Calculated properties

Crystal & Symmetry & Functional & Theoretical band gap [eV] & experiment \\
\hline
In5SbAs4 & I-4 & hybrid DFT (HSE06) & 0.29 & - \\
monoclinic aluminium sulphide (Al₂S₃) & No. 12 & DFT (r2SCAN) & 2.13 & Al2S3 (α, P61): band gap 4.1 eV (300 K) \\